Calculated properties

Sr₈HfZr₇O₂₄ (space group P1̄, No. 2) was studied in r2SCAN0, where its volume equals 14 Å³ per atom.

In the lab, RuSi (P213) shows a density of 8.3 g/cm³ (cubic, T^4). FeSi-type RuSi (space group P2₁3, No. 198) was studied in DFT-r2SCAN, where its density equals 8.24 g/cm³, its energy above competing phases equals -77 meV/atom and its cohesive energy equals 6.14 eV/atom.

Within DFT-r2SCAN, the (110) surface of CaZn11 (space group I41/amd) is found to have a work function of 3.9 eV.

Within r2SCAN+rVV10, LaSn₅ (space group Immm, No. 71) is found to have a formation energy of -0.4 eV per atom.

Va(Zn)× in ZnGaAsS (space group R3m, No. 160) was studied in r2SCAN+rVV10, where its change of the net moment by a vacancy equals 0.00 μB.

BaCaGa4O8 (space group Imm2) was studied in DFT-HSE06, where its computed band gap equals 4.9 eV.

In₃SbS₂ (space group Pmn2₁, No. 31) was studied in r2SCAN+rVV10, where its volume equals 25 Å³ per atom.

Mn₂As₃O₆Br (space group P2/c, No. 13) was studied in r2SCAN+U+rVV10, where its largest atomic moment equals 4.17 μB, its magnetisation equals 0.00 T and its lead of parallel spins over the best other order equals -12 meV per magnetic atom.

Within RPA, on RPBE's structures, the (0 0 1) facet of ZrCuSiP (space group P4/nmm, No. 129) is found to have an adsorption energy of CO in the RPA of -0.81 eV.

Tl2MoO4 (space group C2) was studied in DFT-r2SCAN, where its bulk modulus equals 23 GPa.

Fe₃Co₄Si (space group P4/mmm, No. 123) was studied in DFT-r2SCAN, where its mean surface energy of the equilibrium shape equals 2.601 J/m², its flatness of the equilibrium shape equals 1.01, its elongation of the equilibrium shape equals 1, its sphericity of the equilibrium shape equals 0.96 and its formation energy of a 5 nm particle equals -0.074 eV per atom.

Within DFT-r2SCAN, Va(Ca)× in Ca₂MgAg₃ (space group P2₁/m, No. 11) (at the Ca-rich extreme) is found to have a formation energy of 2.0 eV.

Mg2TeSe (space group R3m) was studied in the study of doping limits (r2SCAN, against HSE06's band edges), where its n-type doping limit below the conduction-band bottom equals -0.65 eV and its p-type doping limit above the valence-band top equals 0.09 eV.

The (0 0 1) facet of MoCr₂MnAl₂ (space group P4mm, No. 99) was studied in RPBE, where its adsorption energy of C by RPBE equals 1.21 eV.

The (101̄2) facet of BaLa₂Te₃ (space group P3̄m1, No. 164) was studied in DFT-r2SCAN, where its adsorption energy of whole N2 in r2SCAN equals -0.36 eV.

Within DFT-HSE06, Sb2TeO6 (space group C2/c) is found to have a formation energy of -0.9 eV per atom.

Within DFT-PBEsol, TaW₂B₄ (space group Immm, No. 71) is found to have a bulk modulus of 345 GPa.

Within DFT-r2SCAN, Coᵢ in Y₂(CN₂)₃ (space group C2/m, No. 12) is found to have a volume that one added Co atom takes up of 6.3 Å³ and a change of the cell's net moment with one Co atom added of 1 μB.

Within DFT-r2SCAN, CaGa₂O₄ (space group P2₁/c, No. 14) is found to have a density of 4.37 g/cm³, an energy above competing phases of 1 meV/atom and a cohesive energy of 5.19 eV/atom.

VSiAs (space group P4/nmm, No. 129) was studied in DFT-r2SCAN, where its formation energy equals -0.5 eV per atom.

Within r2SCAN+rVV10, Nb₂Se₃ (space group P2₁/m, No. 11) is found to have a shear modulus of 48 GPa and a Young's modulus of 120 GPa.

Within DFT-r2SCAN, Yb(NO₃)₃ (space group P2₁/c, No. 14) (remark: the magnetic order is undecided) is found to have a largest atomic moment of 0.88 μB, a magnetisation of 0.00 T and a lead of parallel spins over the best other order of -1 meV per magnetic atom.

Within r2SCAN+rVV10, CsAgSe₄ (space group P2₁2₁2₁, No. 19) is found to have a density of 5.14 g/cm³, an energy above competing phases of -5 meV/atom and a cohesive energy of 2.94 eV/atom.

The (114) surface of Pd2Pt5Zn (space group I4/mmm) was studied in RPBE, where its adsorption energy of H by RPBE equals -0.41 eV.